Calculated properties

compound & symmetry & case & functional & magnetic moment [μB/atom] \\
\hline
TiMnGa2 intermetallic & Cmmm & - & AM05 & 0.55 \\
Pb2TiVS6 (lead titanium vanadium sulfide) & Pmm2 & under biaxial strain of +1.6% in the (001) plane, other dimensions fixed & LDA & 0.09 \\